Cr<sub>4</sub>AlSnC<sub>2</sub> (P-6m2), -1.2% biaxial strain in the (0001) plane by PBE+D2 => net moment 0.10 μB per atom
BaCoSO (Cmcm) by DFT-PBE => net moment 0.75 μB per atom
ReWS<sub>2</sub>Se<sub>2</sub>, ultrathin sheet, on the lattice of NbWS2Se2 by DFT (r2SCAN) => net moment 0.07 μB per atom
NaCoHf2F11 (C2/m) by DFT (r2SCAN) => net moment 0.20 μB per atom